According to r2SCAN, Tl2ScF5 in C2/c has a conduction-band effective mass of 0.61 m0.
At the r2SCAN+rVV10 level, ordered BaHf0.5Zr0.5Se3 in Fm-3m shows a conduction-band effective mass of 0.24 m0.
At the r2SCAN level, Ir5V3 in Cmmm shows an average Bader charge of V of 1.29 e and an average Bader charge of Ir of -0.77 e.
According to r2SCAN, Li2BiIrO6 in R3 has a mean local plus induced spin moment per Ir atom of 1.99 Bohr magnetons.
At the r2SCAN level, Sr3Ca2P3O12F in P1 shows a mh* (12° from a) of 10 m0, an effective hole mass along a direction 16 degrees from the crystallographic b axis of 33 m0 and a m* of holes at 10° from the normal to (001) of 40 m0.
According to r2SCAN, BaPt3Ga5 in Cmcm has a minimum Pt–Ga interatomic distance of 2.47 Å, a first-neighbor distance r(Ga–Ga) of 2.50 Å and a minimum Ba–Pt interatomic distance of 3.48 Å.
According to r2SCAN, Co2GeS4 in Fd-3m has a heat of formation of -0.4 eV atom⁻¹.
According to r2SCAN, In2Pd3RhLa2 in P3m1 has a volume-normalized absorption cross section of a small nanosphere in water (400–700 nm) of 23 μm²/μm³ and a volume-normalized absorption cross section of a small nanosphere in water (700–1350 nm) of 6.3 μm²/μm³.